At the r2SCAN meta-GGA level, an O atom (bonded to 3 In; 2.96 Å from the defect) at an O vacancy holding one H (charge -1; as H on metal; the missing O was bonded to 1 In and 2 Zn; nearest metals In at 1.7 Å, Zn at 1.8 Å, Zn at 1.9 Å, Zn at 2.5 Å and Zn at 3.2 Å) in low-density amorphous InGaZnO4 (5.24 g/cm³) (remark: not checked against measurements; a learned potential made the glass; metals trap two of the electrons, and in HSE06 such forms are almost never as stable as charge +1; without the cell's charged background, about 0.2 eV higher per unit of positive charge; with the core hole its sign may differ) shows an O 1s BE shift (initial state only) vs. mean O BE of the defect-free film of -0.41 eV and an initial-state ΔBE(O 1s) vs. the same atom without the defect of -0.03 eV.
At the r2SCAN meta-GGA level, an O atom (of a hydroxyl; neighbours Zn at 2.03 Å (which has 4 O), In at 2.29 Å (5 O); H at 0.988 Å; 0.99 Å from the defect) at interstitial H (charge -1; as a hydroxyl; nearest metals In at 2.6 Å, Zn at 2.6 Å, In at 2.7 Å, Zn at 2.7 Å and In at 2.8 Å) in In-Ga-Zn oxide (amorphous, 5:1:6 metal atomic ratio) (remark: not checked against measurements; a learned potential made the glass; the structure isn't a minimum in HSE06; it may ionize in a larger cell; metals trap two of the electrons, and in HSE06 such forms are almost never as stable as charge +1; without the cell's charged background, about 0.2 eV higher per unit of positive charge; with the core hole its sign may differ) shows an O 1s BE shift (initial state only) vs. mean O BE of the defect-free film of 0.09 eV and an initial-state ΔBE(O 1s) vs. the same atom without the defect of 0.03 eV.
According to r2SCAN meta-GGA, an O atom (bonded to 1 In, 1 Ga and 2 Zn; 2.99 Å from the defect) at interstitial H (charge +1; as a hydroxyl; nearest metals Zn at 2.3 Å, Ga at 2.4 Å, Zn at 2.7 Å, In at 2.8 Å and Ga at 2.9 Å) in In-Ga-Zn oxide (amorphous, 3:1:2 metal atomic ratio) (remark: not checked against measurements; a learned potential made the glass; without the cell's charged background, about 0.2 eV higher per unit of positive charge; with the core hole its sign may differ) has an O 1s BE shift (initial state only) vs. mean O BE of the defect-free film of 0.31 eV and an initial-state ΔBE(O 1s) vs. the same atom without the defect of 0.06 eV.
According to r2SCAN meta-GGA, an O atom (bonded to 2 In and 2 Zn; 3.13 Å from the defect) at interstitial H (charge -1; as a hydroxyl; nearest metals Zn at 2.5 Å, Zn at 2.5 Å, Zn at 2.6 Å, In at 2.6 Å and In at 2.6 Å) in amorphous InZnO_x (In/Zn = 1/1) (remark: not checked against measurements; a learned potential made the glass; metals trap two of the electrons, and in HSE06 such forms are almost never as stable as charge +1; without the cell's charged background, about 0.2 eV higher per unit of positive charge; with the core hole its sign may differ) has an O 1s BE shift (initial state only) vs. mean O BE of the defect-free film of -0.17 eV and an initial-state ΔBE(O 1s) vs. the same atom without the defect of -0.12 eV.
According to r2SCAN meta-GGA, an O atom (bonded to 1 In and 2 Ga; 3.90 Å from the defect) at interstitial H (charge -1; as a hydroxyl; nearest metals Ga at 2.4 Å, Zn at 2.5 Å, Zn at 2.5 Å, Zn at 2.7 Å and Ga at 2.7 Å) in amorphous In-Ga-Zn oxide (In:Ga:Zn = 1:3:2) (remark: not checked against measurements; a learned potential made the glass; metals trap two of the electrons, and in HSE06 such forms are almost never as stable as charge +1; includes a lasting rearrangement of the glass; without the cell's charged background, about 0.2 eV higher per unit of positive charge; with the core hole its sign may differ) has an O 1s BE shift (initial state only) vs. mean O BE of the defect-free film of -0.07 eV and an initial-state ΔBE(O 1s) vs. the same atom without the defect of 0.12 eV.
At the r2SCAN meta-GGA level, an O atom (bonded to 2 In and 1 Zn; 2.59 Å from the defect) at an O vacancy holding one H (charge +1; as H on metal; the missing O was bonded to 3 In and 1 Zn; nearest metals Zn at 1.9 Å, In at 2.2 Å, In at 2.4 Å, In at 2.6 Å and In at 3.5 Å) in amorphous In-Ga-Zn oxide (In:Ga:Zn = 2:1:1) (remark: not checked against measurements; a learned potential made the glass; without the cell's charged background, about 0.2 eV higher per unit of positive charge; with the core hole its sign may differ) shows an O 1s BE shift (initial state only) vs. mean O BE of the defect-free film of -0.03 eV and an initial-state ΔBE(O 1s) vs. the same atom without the defect of -0.01 eV.
At the r2SCAN meta-GGA level, an O atom (bonded to 2 Ga and 1 Zn; 3.42 Å from the defect) at an O vacancy (charge 0; the missing O was bonded to 3 Ga; nearest metals Ga at 1.6 Å, Ga at 1.7 Å, Ga at 2.4 Å, Ga at 2.8 Å and Ga at 3.2 Å) in amorphous In-Ga-Zn oxide (In:Ga:Zn = 1:4:1) (remark: not checked against measurements; a learned potential made the glass; with the core hole its sign may differ) shows an O 1s BE shift (initial state only) vs. mean O BE of the defect-free film of -0.30 eV and an initial-state ΔBE(O 1s) vs. the same atom without the defect of 0.07 eV.
At the r2SCAN meta-GGA level, an O atom (bonded to 2 In and 1 Ga; 3.95 Å from the defect) at an O vacancy holding one H (charge -1; as H on metal; the missing O was bonded to 4 In; nearest metals In at 1.8 Å, In at 2.0 Å, In at 2.6 Å, In at 2.8 Å and In at 3.4 Å) in In-Ga-Zn oxide (amorphous, 4:1:1 metal atomic ratio) (remark: not checked against measurements; a learned potential made the glass; it may ionize in a larger cell; metals trap two of the electrons, and in HSE06 such forms are almost never as stable as charge +1; without the cell's charged background, about 0.2 eV higher per unit of positive charge; with the core hole its sign may differ) shows an O 1s BE shift (initial state only) vs. mean O BE of the defect-free film of 0.00 eV and an initial-state ΔBE(O 1s) vs. the same atom without the defect of 0.24 eV.